Relaxed structures from a DFT study of CH3NCH2 adsorbed on Co/Si-terminated CoSi(100) precovered with 12.8 Si per nm²

They can include metastable forms and reference structures, such as a clean host or a free molecule. Learned potentials proposed many of the starting structures, and made any amorphous part.

A slab (C2Co48H5NSi63), relaxed in rev-vdW-DF2 with the first 48 atoms held:
119
Lattice="12.4992 0 0 -3.1248 9.3744 0 0 0 27.5" pbc="T T F"
Co 0 2.219 6
Co 6.25 2.219 6
Co 3.125 5.344 6
Co 9.374 5.344 6
Co 0 8.469 6
Co 6.25 8.469 6
Si 0.983 0 6.055
Si 7.232 0 6.055
Si 4.107 3.125 6.055
Si 10.357 3.125 6.055
Si 0.983 6.25 6.055
Si 7.232 6.25 6.055
Si 4.687 0.58 6.874
Si 10.937 0.58 6.874
Co 2.468 1.562 6.929
Co 8.718 1.562 6.929
Si 1.562 3.704 6.874
Si 7.812 3.704 6.874
Co -0.657 4.687 6.929
Co 5.593 4.687 6.929
Si -1.562 6.829 6.874
Si 4.687 6.829 6.874
Co 2.468 7.812 6.929
Co 8.718 7.812 6.929
Co 4.687 2.468 8.21
Co 10.937 2.468 8.21
Co 1.562 5.593 8.21
Co 7.812 5.593 8.21
Co -1.562 8.718 8.21
Co 4.687 8.718 8.21
Si 0.58 1.562 8.264
Si 6.829 1.562 8.264
Si 3.704 4.687 8.264
Si 9.954 4.687 8.264
Si 0.58 7.812 8.264
Si 6.829 7.812 8.264
Co 5.344 0 9.138
Co 11.594 0 9.138
Si 3.125 0.983 9.084
Si 9.374 0.983 9.084
Co 2.219 3.125 9.138
Co 8.469 3.125 9.138
Si 0 4.107 9.084
Si 6.25 4.107 9.084
Co -0.906 6.25 9.138
Co 5.344 6.25 9.138
Si 3.125 7.232 9.084
Si 9.374 7.232 9.084
Co 0.025 2.204 10.418
Co 6.244 2.232 10.427
Co 3.153 5.339 10.408
Co 9.359 5.356 10.432
Si 0.985 6.262 10.448
Co -0.02 8.476 10.429
Co 6.288 8.467 10.422
Si 7.244 0.016 10.454
Si 4.107 3.121 10.508
Si 10.361 3.126 10.463
Si 7.232 6.253 10.532
Si -2.151 9.364 10.526
Si 4.672 0.565 11.3
Si 10.971 0.569 11.289
Co 8.727 1.571 11.302
Si 1.585 3.693 11.275
Si 7.804 3.691 11.316
Co -0.666 4.686 11.295
Si -1.588 6.813 11.316
Si 4.714 6.829 11.269
Co 2.469 7.828 11.284
Co 2.458 1.554 11.401
Co 5.589 4.678 11.409
Co 8.684 7.817 11.476
Co 1.584 5.599 12.52
Co 4.737 8.729 12.541
Co 10.983 2.444 12.566
Co 4.702 2.377 12.662
Co 7.814 5.5 12.71
Co -1.554 8.635 12.689
Si 0.59 1.544 12.809
Si 6.87 1.532 12.776
Si 3.698 4.686 12.777
Si 9.986 4.651 12.777
Si 0.611 7.777 12.764
Si 6.841 7.814 12.862
Si 9.458 0.922 13.405
Si 0.069 4.046 13.381
Si 3.169 7.181 13.365
Co -0.85 6.142 13.511
Co 5.287 6.235 13.525
Co 2.264 9.277 13.517
Si 3.168 0.906 13.604
Co 8.536 3.016 13.55
Co 2.224 3.131 13.559
Si 6.284 4.029 13.634
Si 9.431 7.133 13.698
Co 11.627 0.036 13.896
Si 4.874 2.724 15.022
Si -1.45 9.044 15.026
Si 8.083 5.755 15.107
Si 8.359 1.634 15.501
Si -0.937 4.853 15.532
Si 3.894 6.249 15.549
Si -0.201 7.093 15.525
Si 2.101 7.98 15.508
Si 6.074 0.799 15.574
Si 0.93 3.252 15.572
Si 9.327 3.823 15.601
Si 3.085 4.036 15.62
Si 6.109 6.951 15.557
Si 6.931 9.145 15.66
Si 0.006 1.118 15.765
N 11.776 0.993 17.33
C 7.624 9.356 17.445
H 8.005 8.387 17.834
H 9.934 0.313 18.118
H 0.444 2.438 18.314
C -0.266 1.631 18.549
H 11.379 2.068 19.097
H 0.243 0.913 19.219

A slab (C2Co48H5NSi63), relaxed in rev-vdW-DF2 with the first 48 atoms held:
119
Lattice="12.4992 0 0 -3.1248 9.3744 0 0 0 27.5" pbc="T T F"
Co 0 2.219 6
Co 6.25 2.219 6
Co 3.125 5.344 6
Co 9.374 5.344 6
Co 0 8.469 6
Co 6.25 8.469 6
Si 0.983 0 6.055
Si 7.232 0 6.055
Si 4.107 3.125 6.055
Si 10.357 3.125 6.055
Si 0.983 6.25 6.055
Si 7.232 6.25 6.055
Si 4.687 0.58 6.874
Si 10.937 0.58 6.874
Co 2.468 1.562 6.929
Co 8.718 1.562 6.929
Si 1.562 3.704 6.874
Si 7.812 3.704 6.874
Co -0.657 4.687 6.929
Co 5.593 4.687 6.929
Si -1.562 6.829 6.874
Si 4.687 6.829 6.874
Co 2.468 7.812 6.929
Co 8.718 7.812 6.929
Co 4.687 2.468 8.21
Co 10.937 2.468 8.21
Co 1.562 5.593 8.21
Co 7.812 5.593 8.21
Co -1.562 8.718 8.21
Co 4.687 8.718 8.21
Si 0.58 1.562 8.264
Si 6.829 1.562 8.264
Si 3.704 4.687 8.264
Si 9.954 4.687 8.264
Si 0.58 7.812 8.264
Si 6.829 7.812 8.264
Co 5.344 0 9.138
Co 11.594 0 9.138
Si 3.125 0.983 9.084
Si 9.374 0.983 9.084
Co 2.219 3.125 9.138
Co 8.469 3.125 9.138
Si 0 4.107 9.084
Si 6.25 4.107 9.084
Co -0.906 6.25 9.138
Co 5.344 6.25 9.138
Si 3.125 7.232 9.084
Si 9.374 7.232 9.084
Si 7.233 0.009 10.447
Co 0.04 2.219 10.424
Co 6.227 2.226 10.429
Co 3.15 5.329 10.417
Co 9.369 5.356 10.426
Co -0.013 8.486 10.431
Co 6.277 8.462 10.405
Si 0.983 0.006 10.531
Si 4.097 3.113 10.532
Si 10.369 3.139 10.455
Si 7.232 6.242 10.509
Si 0.987 6.253 10.462
Si 4.663 0.566 11.322
Si 10.964 0.577 11.266
Co 8.717 1.572 11.281
Si 1.594 3.693 11.299
Si 7.798 3.685 11.3
Co -0.65 4.697 11.302
Si -1.572 6.819 11.314
Si 4.709 6.812 11.273
Co 2.457 7.813 11.294
Co 5.585 4.673 11.404
Co 8.714 7.8 11.403
Co 2.442 1.571 11.477
Co 10.985 2.475 12.539
Co 4.71 8.717 12.517
Co 1.602 5.576 12.559
Co 4.693 2.379 12.707
Co 7.83 5.498 12.662
Co -1.563 8.632 12.701
Si 6.862 1.523 12.764
Si 3.711 4.659 12.816
Si 9.998 4.658 12.781
Si 0.61 7.785 12.778
Si 6.823 7.802 12.773
Si 0.59 1.562 12.862
Si 9.424 0.919 13.359
Si 0.073 4.053 13.411
Si 3.193 7.162 13.377
Co 8.529 3.014 13.506
Co -0.847 6.159 13.541
Co 5.346 6.248 13.548
Co 2.284 9.262 13.522
Co 8.41 9.348 13.514
Si 6.315 4.027 13.614
Si 9.411 7.154 13.634
Si 3.181 0.893 13.708
Co 2.22 3.147 13.839
Si 7.992 5.859 15.026
Si 4.933 2.778 15.067
Si -1.284 8.87 15.102
Si -0.134 0.69 15.538
Si 6.118 0.803 15.54
Si 8.388 1.715 15.506
Si -1.024 4.751 15.475
Si 2.191 7.952 15.525
Si 7.03 9.351 15.539
Si 0.753 2.868 15.64
Si 9.192 3.926 15.556
Si 4.035 6.304 15.554
Si -0.052 6.938 15.605
Si 6.179 7.145 15.612
Si 3.209 4.122 15.765
N 1.319 2.981 17.288
C 2.442 3.873 17.5
H 2.124 4.86 17.903
H -0.332 2.029 18.182
H 3.173 3.446 18.215
C 0.48 2.725 18.445
H 0.025 3.657 18.834
H 1.076 2.271 19.255

A slab (C2Co48H5NSi63), relaxed in rev-vdW-DF2 with the first 48 atoms held:
119
Lattice="12.4992 0 0 -3.1248 9.3744 0 0 0 27.5" pbc="T T F"
Co 0 2.219 6
Co 6.25 2.219 6
Co 3.125 5.344 6
Co 9.374 5.344 6
Co 0 8.469 6
Co 6.25 8.469 6
Si 0.983 0 6.055
Si 7.232 0 6.055
Si 4.107 3.125 6.055
Si 10.357 3.125 6.055
Si 0.983 6.25 6.055
Si 7.232 6.25 6.055
Si 4.687 0.58 6.874
Si 10.937 0.58 6.874
Co 2.468 1.562 6.929
Co 8.718 1.562 6.929
Si 1.562 3.704 6.874
Si 7.812 3.704 6.874
Co -0.657 4.687 6.929
Co 5.593 4.687 6.929
Si -1.562 6.829 6.874
Si 4.687 6.829 6.874
Co 2.468 7.812 6.929
Co 8.718 7.812 6.929
Co 4.687 2.468 8.21
Co 10.937 2.468 8.21
Co 1.562 5.593 8.21
Co 7.812 5.593 8.21
Co -1.562 8.718 8.21
Co 4.687 8.718 8.21
Si 0.58 1.562 8.264
Si 6.829 1.562 8.264
Si 3.704 4.687 8.264
Si 9.954 4.687 8.264
Si 0.58 7.812 8.264
Si 6.829 7.812 8.264
Co 5.344 0 9.138
Co 11.594 0 9.138
Si 3.125 0.983 9.084
Si 9.374 0.983 9.084
Co 2.219 3.125 9.138
Co 8.469 3.125 9.138
Si 0 4.107 9.084
Si 6.25 4.107 9.084
Co -0.906 6.25 9.138
Co 5.344 6.25 9.138
Si 3.125 7.232 9.084
Si 9.374 7.232 9.084
Co 0.035 2.215 10.413
Co 6.239 2.227 10.433
Co 3.151 5.336 10.412
Co 9.361 5.354 10.43
Co 0.005 8.492 10.422
Co 6.272 8.457 10.407
Si 0.987 0.003 10.512
Si 7.236 0.003 10.459
Si 4.102 3.108 10.53
Si 10.366 3.139 10.454
Si 7.228 6.236 10.517
Si 0.987 6.271 10.453
Si 4.684 0.563 11.325
Si 10.965 0.564 11.268
Co 8.723 1.564 11.291
Si 1.574 3.704 11.284
Si 7.811 3.685 11.315
Co -0.672 4.725 11.293
Si -1.577 6.831 11.315
Si 4.709 6.809 11.281
Co 2.458 7.82 11.311
Co 2.456 1.567 11.443
Co 5.588 4.663 11.416
Co 8.709 7.785 11.4
Co 10.975 2.472 12.53
Co 1.589 5.61 12.535
Co 4.72 8.701 12.54
Co -1.552 8.666 12.623
Co 4.687 2.353 12.711
Co 7.823 5.5 12.695
Si 0.575 1.537 12.822
Si 6.88 1.527 12.766
Si 3.693 4.657 12.78
Si 9.992 4.686 12.773
Si 0.603 7.825 12.823
Si 6.825 7.769 12.798
Si 9.45 0.892 13.373
Si 0.024 4.102 13.371
Si 3.187 7.14 13.397
Co 8.58 3.009 13.521
Co 8.447 9.314 13.506
Co 2.145 3.146 13.615
Si 6.332 4.021 13.634
Co -0.852 6.22 13.599
Co 5.312 6.204 13.573
Co 2.334 9.264 13.569
Si 3.144 0.876 13.691
Si 9.453 7.186 13.686
Si 5.166 2.611 15.069
Si 8.087 5.82 15.073
Si -0.021 0.664 15.439
Si 8.553 1.686 15.543
Si 0.743 2.917 15.476
Si 3.224 3.765 15.51
Si 9.371 3.91 15.542
Si -0.107 7.224 15.519
Si 7.134 9.274 15.545
Si 6.354 0.683 15.582
Si -0.859 4.846 15.604
Si 4.013 6.105 15.584
Si 6.184 7.039 15.613
Si 2.244 7.893 15.568
Si 2.234 0.152 15.787
N 2.147 2.905 16.86
C 2.588 1.486 17.207
H 3.648 1.522 17.51
H 1.605 4.72 17.812
H 1.99 1.179 18.084
C 1.903 3.698 18.088
H 1.094 3.239 18.678
H 2.822 3.737 18.694
